* HfGe4SiN8 (space group C2/m): rev-vdW-DF2 electron effective mass 0.17 m_e
* Na2SnWO6 (space group R-3, no. 148): GGA-PBE electron effective mass 0.56 m_e
* HfSiC2 (space group P63mc, no. 186): GGA-PBE electron effective mass 0.50 m_e
* InBN2 (space group P-4m2): revPBE electron effective mass 0.15 m_e
* LaYLu2O6 (space group Pm, no. 6), +2% strain applied along the [100] axis: GGA-PBE electron effective mass 0.55 m_e
* Ge3Si3N8 (space group C2, no. 5), +2.4% strain applied along the [001] axis: LDA electron effective mass 0.40 m_e
* Sc3AlO6 (space group Cm, no. 8), constrained to the Ga3AlO6 lattice: GGA-PBE electron effective mass 0.89 m_e
* Ca4SeTe3 (space group P-4m2, no. 115): MS2 (remark: doubtful) electron effective mass 0.32 m_e
* Y2TaNbO8 (space group C2, no. 5), under biaxial strain of -1.5% in the (100) plane: LDA (remark: doubtful) electron effective mass 1.96 m_e
* KScHf2O6 (space group I-42m): LAK (remark: doubtful) electron effective mass 5.92 m_e
* Hf4S7Se (space group P3m1, no. 156), under biaxial strain of -1.5% in the (0001) plane: LDA electron effective mass 0.42 m_e
* SnZrGe2O8 (space group Pmm2, no. 25): GGA-PBEsol electron effective mass 0.23 m_e